PBEsol predicts that TaWAl10 [P312] has a bulk modulus of 124 GPa.